Computed values

- indium monoarsenide, La dopant on an In site, zero net charge: DFT (r2SCAN) La-As bond length (4 nearest As atoms) 2.89 Å